First-principles data

With LAK on r²SCAN geometries, we obtain for an O atom (bonded to 1 In and 2 Ga; 3.64 Å from the defect) at interstitial H (charge -1; as H on metal; nearest metals In at 1.9 Å, Zn at 1.9 Å, In at 2.3 Å, Ga at 3.1 Å and In at 3.3 Å) in InGaZnO₄ in a low-density amorphous state at 4.75 g/cm³ (remark: such values missed their lab check; a learned potential made the glass; usually not the lowest form at this charge; includes a lasting rearrangement of the glass) a quadrupole coupling C_Q of ¹⁷O of 3.90 MHz.